{"compound": "tetragonal BiIn₂Ni₄Ti₄Sb", "space_group": "#82", "system": "(001)-plane biaxial strain: -1.5%, cell clamped out of plane", "method": "SOGGA11", "strain energy per atom [meV atom⁻¹]": 7.851, "half-trace of the in-plane stress tensor (compression negative) [GPa]": -4.085}
{"compound": "2H-WS2", "space_group": "P63/mmc", "system": "+3.6% shear strain between [0001] and [11-20]", "method": "PET-OMAD-S+D3(BJ) (machine-learned potential)", "strain energy per atom [meV atom⁻¹]": 1.727, "shearing stress [GPa]": 0.866}
{"compound": "Cd5ZnSSe5", "space_group": "R3", "system": "-0.5% biaxial strain in the (0001) plane", "method": "PET-OMAD-S (machine-learned potential)", "strain energy per atom [meV atom⁻¹]": 0.395, "half-trace of the in-plane stress tensor (compression negative) [GPa]": -0.460}
{"compound": "InGaB2N4", "space_group": "I-42m", "system": "+1.6% biaxial strain in the (110) plane, other dimensions held", "method": "PET-OMat-S (machine-learned potential)", "strain energy per atom [meV atom⁻¹]": 8.111, "half-trace of the in-plane stress tensor (compression negative) [GPa]": 8.403}
{"compound": "trigonal ordered In₀.₅Ga₀.₅Se", "space_group": "#156", "system": "[112̄0], [0001] shear strain component = +4.5%", "method": "r²SCAN+D3(BJ)", "strain energy per atom [meV atom⁻¹]": 1.430, "shearing stress [GPa]": 0.349}
{"compound": "trigonal lanthanum hafnium niobium oxide (LaHfNbO₆)", "space_group": "#163", "system": "(0001)-plane biaxial strain: +0.5%", "method": "SevenNet-l3i5+D3(BJ) (machine-learned potential)", "strain energy per atom [meV atom⁻¹]": 0.599, "half-trace of the in-plane stress tensor (compression negative) [GPa]": 1.339}
{"compound": "Sr2Mg3O5", "space_group": "Immm", "system": "-0.8% uniaxial strain along [001]", "method": "rigid-ion Morse (force field)", "strain energy per atom [meV atom⁻¹]": 0.432, "σ_uniaxial (tensile > 0) [GPa]": -1.328}
{"compound": "CuPt-ordered Ga₀.₅Al₀.₅As", "system": "(0001)-plane biaxial strain: -1.5%", "method": "DFT (PBEsol)", "strain energy per atom [meV atom⁻¹]": 5.546, "half-trace of the in-plane stress tensor (compression negative) [GPa]": -2.520}
{"compound": "monoclinic Ca₂N₂S", "space_group": "#15", "system": "-0.8% uniaxial strain parallel to [010]", "method": "SevenNet-l3i5 (machine-learned potential)", "strain energy per atom [meV atom⁻¹]": 0.128, "σ_uniaxial (tensile > 0) [GPa]": -0.290}
{"compound": "orthorhombic intermetallic BaSrPdAg", "space_group": "#38", "system": "(001)-plane biaxial strain: -2%", "method": "PET-OMat-S (machine-learned potential)", "strain energy per atom [meV atom⁻¹]": 3.998, "half-trace of the in-plane stress tensor (compression negative) [GPa]": -1.008}
{"compound": "rhombohedral intermetallic Pt₂Au₃", "space_group": "#166", "system": "(0001)-plane biaxial strain: +2%, cell clamped out of plane", "method": "MACE-MPA-0 (machine-learned potential)", "strain energy per atom [meV atom⁻¹]": 15.94, "half-trace of the in-plane stress tensor (compression negative) [GPa]": 7.021}
{"compound": "orthorhombic Si₂CSn", "space_group": "#42", "system": "(001)-plane biaxial strain: +2.4%", "method": "DFT (r2SCAN)", "strain energy per atom [meV atom⁻¹]": 13.71, "half-trace of the in-plane stress tensor (compression negative) [GPa]": 4.787}
{"compound": "hexagonal sodium iridium telluride (NaIrTe₂)", "space_group": "#194", "system": "(0001)-plane biaxial strain: +0.75%", "method": "DFT (PBEsol)", "strain energy per atom [meV atom⁻¹]": 1.100, "half-trace of the in-plane stress tensor (compression negative) [GPa]": 0.911}
{"compound": "α-cristobalite SiO2", "space_group": "P41212", "system": "-1% biaxial strain in the (100) plane", "method": "non-SCC DFTB (tight binding)", "strain energy per atom [meV atom⁻¹]": 0.395, "half-trace of the in-plane stress tensor (compression negative) [GPa]": -0.470}
{"compound": "trigonal beryllium cadmium telluride (BeCd₂Te₃)", "space_group": "#156", "system": "(0001)-plane biaxial strain: -2.4%", "method": "DFT (PBEsol)", "strain energy per atom [meV atom⁻¹]": 8.362, "half-trace of the in-plane stress tensor (compression negative) [GPa]": -1.907}
{"compound": "brownmillerite Sr2In2O5", "space_group": "Ima2", "system": "-1.6% uniaxial strain along [100]", "method": "DFT (r2SCAN)", "strain energy per atom [meV atom⁻¹]": 1.304, "σ_uniaxial (tensile > 0) [GPa]": -1.677}